DFT results

1. orthorhombic nickel monosilicide (No. 62), H-O pair, with H interstitial and O substituting off-center for Ni,, MnP type structure, 96-site supercell, 2.68 Å apart, sharing no host neighbours, H beside 3 Ni and 1 Si, O beside 3 Si: DFT (r2SCAN) (remark: not checked against measurements; may include binding to the vacancy beside O) binding energy (positive for attraction) 0.029 eV
2. single Nb atom on free-standing 1H-MoS2 monolayer with a double O_S substitution at one S column: r²SCAN+rVV10 (remark: this method missed its lab check; a lower state that displaces an atom of the sheet isn't counted) −ΔE_ads at the most stable site, relative to the free atom 3.30 eV, energy at the most stable site relative to bulk Nb 3.46 eV, energy of the most strongly bound site measured from the adatom state on the pristine sheet -0.64 eV
3. cubic ruthenium aluminide (No. 221), F-O complex (off-center substitutional F at the Ru site, interstitial O), CsCl type structure, 108-site supercell, 4.54 Å apart, sharing no host neighbours, F beside 2 Al, O beside 2 Al and 4 Ru: DFT (r2SCAN) (remark: not checked against measurements; may include binding to the vacancy beside F; may not be converged with the k-mesh) binding energy (positive for attraction) -0.013 eV
4. hexagonal ruthenium metal (No. 194), Ti_Ru + H_i defect complex, 96-site supercell, 1.98 Å apart, sharing 4 host neighbours, H beside 5 Ru: RPBE on rescaled r²SCAN geometries (remark: not checked against measurements) binding energy (positive for attraction) 0.152 eV
5. Cu (Fm-3m), Zn-H pair (Zn on Cu's site and interstitial H), 108-site supercell, 3.10 Å apart, sharing 3 host neighbours, H beside 6 Cu: DFT (r2SCAN) (remark: not checked against measurements) binding energy (positive for attraction) 0.006 eV
6. cubic molybdenum (No. 229), substitutional Ru-S pair (both on Mo sites), 108-site supercell, 4.65 Å apart, on lattice sites 4.46 Å apart, sharing 1 host neighbour: PBEsol on rescaled r²SCAN geometries (remark: the same calculation in r2SCAN missed its lab check on indium's pairs in Cu and Ag) binding energy (positive for attraction) 0.036 eV
7. one S atom on free-standing graphene with a divacancy whose 4 rim atoms are replaced by N: r²SCAN+rVV10 (remark: barely checked against measurements) energy required to remove the atom from its most stable site to the free-atom state 1.96 eV, deepest-site energy with respect to the adsorbed atom on the undefected layer -1.39 eV
8. one Pb atom on free-standing monolayer 1T-ZrS2 with one S vacancy in the upper face: rev-vdW-DF2 on r²SCAN+rVV10 geometries (remark: the same calculation in r2SCAN+rVV10 missed its lab check) −ΔE_ads at the most stable site, relative to the free atom 3.01 eV, transition-state energy relative to the isolated atom, for passage through the sheet 0.56 eV, energy of the most strongly bound site measured from the adatom state on the pristine sheet -0.43 eV, energy change from an adatom on the pristine sheet to the transition state for crossing the sheet 3.15 eV